| compound | symmetry | functional | result |
|---|---|---|---|
| Y2IrPtIn4 | Amm2 | r²SCAN | Y 4d projected DOS at the Fermi level (states/eV per Y atom) 0.74; Ir 5d projected DOS at the Fermi level (states/eV per Ir atom) 0.39; Pt 5d projected DOS at the Fermi level (states/eV per Pt atom) 0.18; In 5s projected DOS at the Fermi level (states/eV per In atom) 0.039; In 5p projected DOS at the Fermi level (states/eV per In atom) 0.38 |
| Zr3CBi | Cmmm | r²SCAN | Zr 4d projected DOS at the Fermi level (states/eV per Zr atom) 0.87; C 2p projected DOS at the Fermi level (states/eV per C atom) 0.082; Bi 6s projected DOS at the Fermi level (states/eV per Bi atom) 0.012; Bi 6p projected DOS at the Fermi level (states/eV per Bi atom) 0.23 |